DFT results

## α-quartz germanium dioxide, interstitial boron atom (B_{i})
r²SCAN results
boron Bader net charge at a total defect charge of -1: 2.44 e

## rhombohedral LaAlO3 (R-3c), B on Al's site
r²SCAN results
remark: this charge state isn't settled
boron Bader net charge at a total defect charge of +4: 2.43 e
boron Bader net charge at a total defect charge of +2: 2.42 e
boron Bader net charge at a total defect charge of 0: 2.41 e

## BiSbTe3 (P2/m, #10), interstitial boron atom (B_{i}), ordered phase of the alloy
r²SCAN+rVV10 results
boron Bader net charge at a total defect charge of +3: -0.07 e
boron Bader net charge at a total defect charge of +1: -0.09 e